[r2SCAN+rVV10] Ga2S3 (R-3m, no. 166), (0001) slab (remark: the crystal distorts in a learned potential): electron affinity χ from a semilocal functional = 6.23 eV, E_vac − E_VBM (semilocal DFT) = 6.74 eV
[r2SCAN+D4] Ir4Zr2Li3Te12 (P2/m, no. 10): exfoliation energy per unit area = 29.7 meV Å⁻², exfoliation energy excluding the vdW contribution = 14.5 meV Å⁻²
[r2SCAN+U+rVV10] MnOHF (P-3m1, no. 164): interlayer sliding barrier = 11.63 meV Å⁻², interlayer sliding barrier (at the harder gap if there are two) = 13.38 meV Å⁻²
[r2SCAN] Zr2SmN3 (P63mc, no. 186): elastic shear modulus = 146 GPa, E-modulus = 359 GPa
[HSE06] Mg4PoSe3 (P-6m2, no. 187): calculated band gap Eg = 1.00 eV
[r2SCAN] Mo3TaIr2N3 (P63mc, no. 186): volume per atom = 11.8 Å³/atom
[an estimate of Ce³⁺'s light (r2SCAN+U ΔSCF and a learned potential's force constants)] Sr3B2O6 (R-3c, no. 167): estimated ΔE_Stokes(Ce³⁺) = 0.34 eV, estimated bandwidth of each component of the Ce³⁺ emission doublet at 300 K = 231 meV
[r2SCAN] Mg4CaSe5 (I4/m, no. 87): net magnetic moment μ = 0.00 μB/atom